Computed values

* SnGe (F-43m): PBE volume 29.9 Å^3/atom
* ZnCd3Se4 (I-42m), sheet, 2 layers: HSE06@PBE theoretical band gap 2.20 eV
* beta-anhydrous magnesium chloride (P-3m1): LDA harmonic mean of the directional hole effective masses 1.142 mₑ
* trigonal In3Al3P3Sb2As (P31m), (10-10) surface, slab thickness = 18.9 Å: B3LYP theoretical band gap 1.40 eV
* ReMoW2S8, Va_W^0 in a sheet, 36-atom supercell: PBEsol electronic density of states near the Fermi level (within about 0.4 eV) 0.233 states/eV per atom
* tetragonal bismuth ruthenium oxide (Bi2Ru2O7) (I4_1/amd), Bi_Ru^0, relative to the pure elements, supercell of 44 atoms: r²SCAN (remark: doubtful) E_f 1.22 eV
* rhombohedral BiSbSeTe2 (R3m): r²SCAN+D3(BJ) theoretical minimum direct band gap 0.376 eV
* orthorhombic TaVS5 (Pmm2): PBE+D3(BJ) cell parameter a 4.222 Å, lattice constant b 4.708 Å, c 8.401 Å, crystallographic density Dx 3.900 g/cm³, avg. NN distance rNN 2.237 Å, average layer spacing d_avg 8.401 Å
* BeCdSSe (R3m), (11-20) surface, 7.7 Å film: PBEsol avg. NN distance rNN 2.189 Å, slab thickness between the outermost nuclei 6.492 Å, shortest interatomic distance d_min 2.008 Å
* trigonal InAlP2 (P3m1), C_P (next to 1 Al and 3 In), 1 of 18 replaced: PBEsol cell parameter a 3.957 Å, c 6.551 Å, doped-site bond distance d_avg, averaged over the 4 nearest neighbours 2.135 Å, per-atom volume change ΔV/V0 -2.610 %
* 4H(b)-tantalum(IV) selenide, 2D sheet, 4-layer stack: PBE+D3(BJ) (remark: doubtful) work function 5.41 eV
* tetragonal GaAlP2 (P-4m2), Ga_P^0, relative to the pure elements, supercell of 32 atoms: revPBE (remark: doubtful: it includes the strain energy of another functional's geometry) E_f 3.47 eV
* Hf4Ni7Ge6 (Im-3m), Pd substituting for Ni (6-fold site), 14.3% Pd: LDA electronic density of states near the Fermi level (within about 0.4 eV) 0.702 states/eV per atom
* NiCuAl (P3m1): MACE-MPA-0 (machine-learned potential) lowest ω_opt(Γ) (< 0 if imaginary) 107.0 1/cm
* rhombohedral LaAgO2 (R-3m), (11-20) surface, slab thickness = 3.8 Å: PBE electron affinity χ 2.00 eV
* monoclinic Sb2AsS2 (C2/m), (110) surface, slab thickness = 14.7 Å: PBEsol ionization energy 5.07 eV
* monoclinic SiSn (Cm), O_i^0, 30-atom supercell: PBEsol maximum host-atom displacement 0.402 Å
* B1 lead monosulfide, (001) surface, slab thickness = 9.0 Å: HSE06@PBE ionization energy 4.87 eV [expt.: PbS (Fm-3m): ionisation energy 5 eV (photoemission threshold)]
* cubic PtHg4 (Im-3m), H_i^0, 25-atom supercell: PBE electronic density of states near the Fermi level (within about 0.4 eV) 0.205 states/eV per atom
* rhombohedral BaNiSe2 (R-3m), Va_Ni^0, relative to the pure elements, supercell of 32 atoms: PET-OMat-S (machine-learned potential) E_f 0.56 eV
* Mo2SeSTe2, sheet: GLLB-SC harmonic mean of the directional hole effective masses 2.124 mₑ
* AlSc2N3 (I4/mmm), (001) surface, 13.1 Å film: LDA (remark: doubtful: the gap is so narrow that the bands may be crossed or inverted) theoretical band gap 0.03 eV
* monoclinic CuGaBr4 (P2/m), 2D sheet, 3-layer stack: HSE06 ionization energy 6.30 eV
* Be2IBr3 (Cm): PBE+D3(BJ) static εr 4.2
* tetragonal TiNbO4 (I-4m2), Zr_Ti, 1 of 5 replaced: PBEsol net spin magnetic moment per cell 3.006 μB, maximum atom-resolved spin moment 0.355 μB
* rhombohedral CdHgSSe (R3m), (11-20) surface, slab thickness = 4.2 Å: PBE ionization energy 5.61 eV
* rhombohedral GeBiSbSe4 (R3m): LDA harmonic mean of the directional hole effective masses 0.346 mₑ
* rhombohedral CuZnO2 (R3m), In_Zn, 25% In doping: MS2 electronic density of states near the Fermi level (within about 0.4 eV) 0.461 states/eV per atom
* 2H-molybdenum(IV) telluride, 2D sheet, 2-layer stack: vdW-DF-cx (remark: doubtful) harmonic mean of the directional hole effective masses 4.342 mₑ
* monoclinic CoPt2NiSi4 (Pm), Ag_Pt (next to 2 Co, 2 Pt and 6 Si), +0.5% biaxial strain in the (001) plane (indexed on the ordered cell), 25% Ag doping: SCAN electronic density of states near the Fermi level (within about 0.4 eV) 0.283 states/eV per atom
* theta-aluminum(III) oxide, N_O (site 2 of 3), 5.56% N doping: HSE06@PBE (remark: doubtful) theoretical largest Eg near the Fermi energy 3.546 eV [expt.: undoped Al2O3 (θ, C2/m): band gap 7.4 eV]
* trigonal Sn2GeSeTe2 (P3m1), (11-20) surface, slab thickness = 8.5 Å: HSE06@PBE electron affinity χ 3.85 eV